Compound & System & Theory & Remark & Result \\
\hline
HfO$_2$ glass & one Ne atom & PBE0-D3(BJ) on r2SCAN+rVV10 geometries & not checked against measurements; a learned potential made the glass; in some cells the gas only turns or shifts at the saddle, or a lower path may be missing, or a structure isn't fully relaxed & median diffusion activation energy E$_D$ (5 cells, maximum along the most favourable pathway through the glass, measured from the most stable site) 2.14 eV \\
amorphous SiBCN with 8% H (modelled as Si28B24N54C8H10) & one NH3 molecule, at one cell's bottleneck, in a ring of 6 Si, 3 B, 2 C and 7 N atoms, centred 1.44 Å from the nearest atom of the undisturbed glass, closest contact N to H 1.99 Å & rev-vdW-DF2 on r2SCAN+rVV10 geometries & not checked against measurements; the glass is a bond-switching model; for the intact gas, which may also react with the glass; counted from a lower form of the glass & overall diffusion barrier along the optimal minimum-energy path (MEP) through the glass, referenced to the lowest-energy site 3.07 eV \\